Within rVV10, trigonal Ge<sub>4</sub>S<sub>2</sub>Se<sub>5</sub>Te (P3m1) is found to have a formation energy per atom of -0.10 eV atom⁻¹.

cubic NaBi<sub>2</sub> (Fd-3m) was studied in LDA (remark: doubtful), where its formation energy per atom equals -0.12 eV atom⁻¹.

orthorhombic Mn<sub>6</sub>GaSn<sub>2</sub>Si<sub>3</sub> (Cmmm) (under 4 GPa pressure) was studied in MACE-MPA-0 (machine-learned potential) (remark: doubtful: it relaxed to a cell whose proportions differ from the given one's by over 8%; without LO-TO splitting), where its highest Γ-point phonon frequency equals 292 1/cm.

Within GGA-PBEsol, TaNbPt3 (Cmcm) is found to have an arithmetic mean of the Voigt and Reuss shear moduli of 113.8 GPa, an isotropic Young's modulus in the Voigt–Reuss–Hill (VRH) scheme of 297.8 GPa, a Poisson's ratio (Voigt–Reuss–Hill average) of 0.308, an aggregate compressional wave velocity V<sub>P</sub> of 4.757 km/s, a transverse sound velocity v<sub>t</sub> of the polycrystalline aggregate of 2.505 km/s and a Debye temperature from elastic wave velocities of 332.8 K.

Ba4TeSI2 (P2/m) was studied in GGA-PBEsol, where its wavenumber of the lowest-lying optical phonon at the Brillouin zone centre (negative if imaginary) equals 44.02 1/cm.

trigonal TaV<sub>3</sub>Ga<sub>2</sub>C<sub>2</sub> (P3m1) was studied in MACE-MPA-0 (machine-learned potential), where its incompressibility equals 187 GPa.

monoclinic CaH<sub>4</sub>O<sub>2</sub>BrCl (Cm) was studied in SOGGA11-X, where its calculated band gap E<sub>g</sub> equals 7.68 eV.

Within AM05, orthorhombic Hf<sub>3</sub>Mn<sub>2</sub>In (Cmmm) (remark: without LO-TO splitting) is found to have a highest Γ-point phonon frequency of 233 1/cm.

tetragonal CuAl<sub>3</sub>P<sub>2</sub>Se<sub>2</sub> (P-4m2) (-1% biaxial strain parallel to (001)) was studied in AM05 (remark: doubtful), where its average high-frequency dielectric constant equals 8.106 and its orientationally averaged refractive index in the long-wavelength limit equals 2.847.

Within HSE06+D3(BJ), La2ScSbTe6 (Cm) is found to have a calculated band gap E<sub>g</sub> of 1.06 eV.

HgSn4SeTe4 (I4mm) was studied in HISS, where its calculated band gap E<sub>g</sub> equals 0.00 eV.

HfZrB4 (P6/mmm) (on the lattice of HfTaB4) was studied in TM, where its DOS within ~0.2 eV of E<sub>F</sub> equals 0.093 states/eV per atom.

Within HSE06, tetragonal AuSO<sub>4</sub> (I-4) (remark: without LO-TO splitting) is found to have a highest Γ-point phonon frequency of 1050 1/cm.

orthorhombic Ta<sub>4</sub>WMoRu<sub>2</sub> (Amm2) was studied in HSE06 (remark: doubtful: it includes the strain energy of another functional's geometry), where its formation energy per atom equals -0.47 eV atom⁻¹.

tetragonal TiCoAl (I4mm) (under uniaxial strain of -1.5% in the [001] direction) was studied in HSE06, where its calculated band gap E<sub>g</sub> equals 0.00 eV.

Cr2InGaO8 (Imm2) (on the lattice of Mo2InGaO8) was studied in SevenNet-l3i5 (machine-learned potential) (remark: without LO-TO splitting), where its highest Γ-point phonon frequency equals 590 1/cm.

Within HSE06, SrYLiSe3 (Cmcm) is found to have a calculated minimum vertical band gap of 2.537 eV.

orthorhombic Y<sub>2</sub>ZrScP<sub>2</sub> (Immm) was studied in HSE06, where its DOS within ~0.4 eV of E<sub>F</sub> equals 0.826 states/eV per atom, its maximum phonon frequency at Γ (simulation cell) equals 286.8 1/cm and its ΔE<sub>mix</sub> vs. I4/mmm YScP and I4/mmm YZrP equals 34.07 meV/atom.

monoclinic Se<sub>2</sub>I (C2/m) was studied in rVV10, where its wavenumber of the lowest-lying optical phonon at the Brillouin zone centre (negative if imaginary) equals -66.25 1/cm.

TaRhSn (F-43m) was studied in r²SCAN, where its arithmetic mean of the Voigt and Reuss shear moduli equals 75.82 GPa, its isotropic Young's modulus in the Voigt–Reuss–Hill (VRH) scheme equals 199.6 GPa, its elastic modulus C<sub>11</sub> equals 271.6 GPa, its elastic modulus C<sub>12</sub> equals 135.4 GPa and its elastic modulus C<sub>44</sub> equals 81.46 GPa.

Within r²SCAN, tetragonal Ag<sub>2</sub>MnGeS<sub>4</sub> (I-4) is found to have a magnetization M of 0.00 μ_B/atom.

orthorhombic TiPdCu<sub>2</sub> (Pmmn) was studied in vdW-DF-C09, where its DOS within ~0.2 eV of E<sub>F</sub> equals 0.626 states/eV per atom.

YPdAuAg (I-4m2) was studied in r²SCAN, where its resistivity ρ at 300 K equals 17.2 μΩ-cm.

trigonal SnPbSi (P3m1) was studied in HSE06 (remark: without LO-TO splitting), where its highest Γ-point phonon frequency equals 436 1/cm.